DFT results

- WMg2SrN4 in I-42m: DFT-r2SCAN magnetic moment per atom 0.00 μB per atom
- AuLiS in Cmme: vdW-DF-cx magnetic moment per atom 0.00 μB per atom